First-principles data

Within r2SCAN+rVV10, HfTiNi$_2$ (010) (P2$_1$/m, monoclinic) (t$_{film}$ = 4.0 Å) is found to have a density of states N(E) averaged over approximately E$_F$ ± 0.2 eV of 0.947 states/eV per atom.
The (001) surface of VSnS4 (P21/c) (9.3 Å film) was studied in HSE06, where its density of states N(E) averaged over approximately E$_F$ ± 0.2 eV equals 0.115 states/eV per atom, its spin polarization ratio near the Fermi energy equals 15.79 % and its maximum spin magnetic moment on a single atom equals 1.804 Bohr magnetons.